Simulation summary

Pd (111)/SrSb$_{2}$O$_{6}$ (10$\bar{1}$1) by r2SCAN+rVV10 -> smallest cross-interface atomic separation 2.06 angstrom, potential step due to the interface dipole -0.0683 eV
Lu (10$\bar{1}$0)/GeAsSe (001) by r2SCAN+rVV10 (remark: this method failed a lab check: work of separation) -> work of separation per unit area 2.79 J/m2
MnSe (100)/GdTaO$_{4}$ (001) by r2SCAN+rVV10 -> work of separation per unit area 1.25 J/m2, smallest cross-interface atomic separation 2.08 angstrom, potential step due to the interface dipole 0.167 eV
Cu (100)/ZrNCl monolayer by r2SCAN+rVV10 -> ideal work of separation (unrelaxed) 0.441 J/m2, interlayer distance 2.76 angstrom, contact work function 4.62 eV, VL shift on addition of the two-dimensional layer 0.0859 eV